| formula | space group | system | method | remark | result |
|---|---|---|---|---|---|
| RuOF adsorbed on the Ru (0001) facet | - | - | rev-vdW-DF2 | this method missed its lab check on binding energies | harmonic Gibbs free energy of adsorption at 10 Pa and 200 °C -3.60 eV; harmonic Gibbs free energy of adsorption at 10 Pa and 300 °C -3.33 eV; harmonic Gibbs free energy of adsorption at 10 Pa and 400 °C -3.06 eV |
| hcp osmium | - | r2SCAN structure | PBEsol + Boltzmann transport with a constant mean free path | not checked against measurements | transverse orbital magnetoresistance Δρ/ρ at Bλ = 100 T nm (averaged over three axes) 0.30 %; transverse orbital magnetoresistance Δρ/ρ at Bλ = 1000 T nm (averaged over three axes) 12 %; three-axis-averaged longitudinal orbital magnetoresistance at Bλ = 100 T·nm 0.073 %; three-axis-averaged longitudinal orbital magnetoresistance at Bλ = 1000 T·nm 2.5 % |
| Ta in place of one Rh atom 2.2 Å below the Rh(111) surface | - | - | BEEF-vdW on rescaled rev-vdW-DF2 geometries | the same calculation in rev-vdW-DF2 missed its lab check on pure metals | ΔE$_{sub}$ (Ta from Ta(s), Rh to Rh(s)) -2.62 eV; energy of segregation from the corresponding site 4.3 Å deep to this site (negative if favorable) -0.55 eV |
| one Mg-for-Si substitution 4.6 Å deep in NiSi$_2$(111) with Si termination | - | - | r²SCAN+rVV10 on rescaled rev-vdW-DF2 geometries | the same calculation in rev-vdW-DF2 missed its lab check on pure metals | ΔE$_{sub}$ (Mg from Mg(s), Si to Si(s)) -0.33 eV |
| alpha-Al2O3 | R-3c | Zr on Al's site, charge 0, spin 1/2, about C1 symmetry, nucleus: O with 3 Al at 1.82 to 1.94 Å and 1 Zr at 2.09 Å, 2.09 Å from the atom with the most spin | PBEsol on HSE06 geometries | - | isotropic part of the ¹⁷O hyperfine tensor 1.72 MHz; axial component of the ¹⁷O hyperfine tensor, (A∥ − A$_{iso}$)/2 -5.45 MHz; electric quadrupole interaction constant eQV_zz/h of O-17 -2.60 MHz; net spin within the atom's Voronoi cell 0.066 electrons |
| CoCl* → Co* + Cl* on Co(0001) | - | - | rev-vdW-DF2 | this method puts whole depositions too far uphill | ΔE$_{rxn}$ (species adsorbed separately) -0.14 eV |
| low-density amorphous structure of InGaZnO$_4$ at 4.75 grams per cubic centimetre | - | O atom (bonded to 1 In and 2 Ga at 1.86 to 2.23 Å), defect-free, quenched sample 3 | DFT-r2SCAN | such values missed their lab check; a learned potential made the glass | nuclear quadrupole coupling constant C_Q of ¹⁷O 5.74 MHz; η$_Q$ 0.21 |
| amorphous oxide with a metal composition of In:Ga:Zn = 1:1:2 | - | O atom (bonded to 2 In and 1 Ga; 2.80 Å from the defect) at interstitial H (charge +1; as a hydroxyl; nearest metals Zn at 2.3 Å, In at 2.5 Å, Zn at 2.6 Å, In at 2.7 Å and Zn at 3.2 Å) | DFT-r2SCAN | such values missed their lab check; a learned potential made the glass | nuclear quadrupole coupling constant C_Q of ¹⁷O 5.54 MHz; η$_Q$ 0.21 |
| ordered Hf$_{0.5}$Zr$_{0.5}$O$_2$ | Pc | interstitial lithium atom, an ordered alloy, in the lowest form on its migration path | DFT-r2SCAN | a rival form or path lies close; not checked against measurements | relaxation volume for q = +1, E$_F$ at the VBM 4.9 Å3; relaxation volume in charge state +1 with the Fermi level at the conduction band minimum 7.0 Å3 |
| amorphous HfO$_2$ surface with an OH density of 6.7 nm⁻² | - | reaction O-H* + SiMe2(NMe2)2 → O-SiMe2(NMe2)* + HNMe2 (SiMe2(NMe2)2 = bis(dimethylamino)dimethylsilane), 1.19 nm² cell | r²SCAN+rVV10 | one patch of a glass that a learned potential made; other bonds change too | Si–O bond length of the newly formed bond in the product 1.63 Å |
| tetragonal (P42/nmc) HfO2 with Cr on 6.25% of the cation sites and compensating vacancies on 1.56% of the O sites | - | stress-free, one quasi-random Hf30Cr2O63 cell | r²SCAN+rVV10 | not checked against measurements; the tetragonal cell is distorted, and is tetragonal only on average | Hill-averaged bulk modulus 187 GPa; shear modulus (Voigt–Reuss–Hill average) 51 GPa |
| SiO$_2$ in the amorphous state | - | one triplet O2 molecule, at one cell's bottleneck, in a ring of 9 Si and 9 O atoms, centred 2.25 Å from the nearest atom of the undisturbed glass, closest contact O to O 2.56 Å | r²SCAN+rVV10 | a learned potential made the glass; the search can miss sites where the gas takes an electron or reacts | length of the jump through the saddle point 6.2 Å; maximum host-atom displacement between the endpoints of the migration step 0.2 Å; hopping barrier for that one jump from its shallower minimum, using coarser settings 0.76 eV; E$_{TS}$ − E(deeper site) for that single hop at coarser settings 0.86 eV |
| wurtzite AlN with Li on 4.17% of the cation sites and Ti on 8.33% of the cation sites | - | stress-free, one quasi-random Al42Ti4Li2N48 cell, uniform polarization reversal through the layered hexagonal structure | DFT-r2SCAN | the same calculation in r2SCAN+rVV10 missed its lab check; real films switch at far lower fields | homogeneous-switching coercive field from the path's steepest slope, forward 23.4 MV/cm; intrinsic coercive field for backward switching, from the steepest slope of the energy path 23.4 MV/cm |
| the intermediate in the aqueous cleavage of the Ta-N bond of TaO(OH)2-NHTaO(OH)2 (a cluster model of the oxidised surface of a nitride of Ta) by F⁻ | - | 3 further explicit waters, etchant at 1 mol/L, a path on which the metal first binds the new group; at this point: with the bond whole and a new group other than water on the metal | ωB97M-V/SMD//B3LYP-D4 | - | Wiberg bond index (WBI) for the Ta-N bond to the departing group 0.45; net atomic charge of the tantalum centre from intrinsic atomic orbitals 1.98 e; IAO charge on the leaving N -0.95 e; WBI(Ta–F, new bond) 0.58 |
| gas-phase dissociative electron attachment e⁻ + TaCl3(NEtMe) → TaCl3⁻ + NEtMe | - | - | r²SCAN-D4//ωB97X-D3(BJ) | not checked against measurements; a ground state's spin is unsure | thermodynamic threshold energy at 0 K 2.42 eV |
| tetragonal (P42/nmc) ZrO$_2$ co-doped with 9.38 at.% Al and 9.38 at.% V (cation basis) | - | stress-free, one quasi-random Zr26Al3V3O64 cell | r²SCAN+rVV10 | the tetragonal cell is distorted, and is tetragonal only on average; the cell is held, and may deform if free | effective frequency of the polar phonons 245 cm-1 |
| the gas-phase ion-pair formation e⁻ + MoMe(CO)3 → MoMe(CO)2⁻ + CO⁺ + e⁻ | - | - | PBE0-D3(BJ)//ωB97X-D3(BJ) | not checked against measurements; a ground state's spin is unsure | thermodynamic threshold energy at 0 K 14.24 eV |
| La–Y co-doped polar o-phase ZrO$_2$ (Pca2_1) with La on 6.25% and Y on 6.25% of cation sites, compensated by vacancies on 3.12% of O sites | - | stress-free, one quasi-random Zr28La2Y2O62 cell, single domain, axis 1 the long one and 3 along the polarization as counted from fluorite | DFT-r2SCAN | not checked against measurements; the polar phase is strongly distorted | 31 component of the piezoelectric stress tensor e 0.39 C m⁻²; 32 component of the piezoelectric stress tensor e -0.96 C m⁻²; 15 component of the piezoelectric stress tensor e 0.03 C m⁻²; 24 component of the piezoelectric stress tensor e 0.93 C m⁻² |
| gas-phase reaction e + Ti(NCO)$_4$ → NCO⁺ + Ti(NCO)$_3$ + 2e | - | - | PBE0-D3(BJ)//ωB97X-D3(BJ) | not checked against measurements | thermodynamic threshold energy at 0 K 15.84 eV |
| the reaction SiH2Cl* → SiH2* + Cl* on Si-terminated TaSi2(10-12) | - | - | rev-vdW-DF2 | this method missed its lab check | barrier height from the adsorbed reactant to the transition state 0.22 eV |
| the gas-phase dissociative ionization e⁻ + SiCpF → SiCp + F⁺ + 2 e⁻ | - | - | PBE0-D3(BJ)//ωB97X-D3(BJ) | not checked against measurements | thermodynamic threshold energy at 0 K 23.53 eV |
| Cu2O(100) with 5.6 bridging OH per nm² (a model of copper's native oxide), carrying the product of O-H* + MoCl5 → O-MoCl4* + HCl | - | reaction MoCl4* + H2 → MoHCl3* + HCl, 1.43 nm² cell, gas at 10 Pa | transition-state theory on HSE06-D3(BJ)//r²SCAN+rVV10 | not checked against measurements; a lower path may exist; its electronic state is in doubt | Arrhenius activation energy of the surface reaction starting from the adsorbed state at 250 °C 1.11 eV; common logarithm of the forward reaction rate coefficient (per second, from the adsorbed state) at 250 °C 0.9; log10 of the reverse rate constant in s⁻¹ at 250 °C 11.0; log10 of the reaction probability at 250 °C -13.3 |
| gas-phase dissociation TiCl3(OEt)⁺ → TiCl2(OEt) + Cl⁺ | - | - | ωB97M-V//ωB97X-D3(BJ) | not checked against measurements; the ion is at best metastable | reaction energy for dissociation at 0 K 6.43 eV |
| ruthenium monosilicide | Pm-3m | free-standing 0.57 nm diameter [100] nanowire, 6 atoms per repeat, as Ru3Si3 | PBEsol on rescaled r²SCAN geometries | - | density of states at the Fermi level 0.539 states/(eV atom) |
| electron-induced loss of a singly charged bromine cation from gas-phase SiOClBr leaving neutral SiOCl and 2 free electrons | - | - | ωB97M-V//ωB97X-D3(BJ) | not checked against measurements | thermodynamic threshold energy at 0 K 15.26 eV |
| gaseous BBr3(CO)⁻ | - | doublet, anion of: tribromo(carbonyl)boron | ωB97X-D3(BJ) | - | B Hirshfeld charge -0.02 e; minimum Hirshfeld charge on a single Br atom -0.24 e; maximum Hirshfeld partial charge among the Br atoms -0.22 e; Hirshfeld fragment charge of CO -0.30 e; Hirshfeld atomic spin population of boron 0.12; minimum Hirshfeld spin population on any Br atom 0.01 |
| gas-phase reaction Hf2F8 → 2 HfF4 | - | - | rev-vdW-DF2//PBE0-D3(BJ) | not checked against measurements | 298 K dissociation enthalpy 74.5 kJ mol⁻¹ |
| dissociation of adsorbed CH$_2$NH$_2$ into adsorbed CHNH$_2$ and H on W(110) | - | - | harmonic transition-state theory on r²SCAN+rVV10//rev-vdW-DF2 | the same calculation in rev-vdW-DF2 missed its lab check on barriers | decadic logarithm of the forward rate coefficient in s⁻¹ at 200 °C 8.1; decadic logarithm of the forward rate coefficient in s⁻¹ at 300 °C 9.0; decadic logarithm of the forward rate coefficient in s⁻¹ at 400 °C 9.6; log10 of the reverse rate constant in s⁻¹ at 300 °C, per site at unit coverages 3.2 |
| transition structure for formation of Nb(CH$_3$)$_2$Cl$_3$ and SiH$_2$ClCH$_3$ via gas-phase ligand exchange of Nb(CH$_3$)$_3$Cl$_2$ with SiH$_2$Cl$_2$ | - | singlet path | ωB97X-D3(BJ) | - | r(Si–C) for the bond being formed 2.42 Å; Mayer bond order of the forming Si-C bond 0.34 |
| bare CoSi2(111), ending in a Si-Co-Si trilayer | - | surface Si atom (bonded to 3 Co and 2 Si, and to C of the adsorbate; 0.1 Å above the adsorbate-free surface's top heavy atom; one of 2 alike) beside intact adsorbed CpH, coverage 0.91 per nm² | r²SCAN ΔSCF on r²SCAN+rVV10 geometries | its lab check passed, but had no case like this | Fermi-referenced Si 2p3/2 XPS binding energy calibrated to a single measured peak 99.12 eV; binding energy offset of the silicon 2p3/2 photoemission peak from the substrate's own peak -0.27 eV; initial-state term of ΔE$_B$(Si 2p3/2) relative to the substrate line -0.27 eV; Si 2p3/2 core-level shift from the substrate line (final-state part only) 0.00 eV |
| Ga(NMe2)3 adsorbed on bare Cu(111) | - | coverage 0.67 per nm², intact | r²SCAN+rVV10 | - | E$_{def}$(surface) 0.24 eV; E(adsorbate in adsorbed geometry) − E(relaxed free adsorbate) 1.57 eV; interaction energy of the deformed adsorbate and surface -4.08 eV; non-local dispersion part of the adsorption energy -0.95 eV |
| monolayer MoS$_2$ with F_S substitutions at a density of 11.5 nm⁻² | - | 1.40 nm² cell | rev-vdW-DF2//r²SCAN+rVV10 | - | change in vacuum level on surface modification, aligned to the potential in the slab interior -0.42 eV |